* non-crystalline SiO2-B2O3-ZnO (molar ratio 72:14.3:13.7): r²SCAN+rVV10 (remark: a learned potential made the glass; the cells have voids) harmonic phonon specific heat at 500 K 0.941 J g⁻¹ K⁻¹, harmonic phonon specific heat at 600 K 1.01 J g⁻¹ K⁻¹
* amorphous Sb33Ge32Te35: r²SCAN+rVV10 (remark: a learned potential made the glass) harmonic phonon specific heat at 100 K 0.181 J g⁻¹ K⁻¹, harmonic phonon specific heat at 150 K 0.205 J g⁻¹ K⁻¹, harmonic phonon specific heat at 200 K 0.215 J g⁻¹ K⁻¹, harmonic phonon specific heat at 250 K 0.221 J g⁻¹ K⁻¹, harmonic phonon specific heat at 300 K 0.224 J g⁻¹ K⁻¹, harmonic phonon specific heat at 400 K 0.227 J g⁻¹ K⁻¹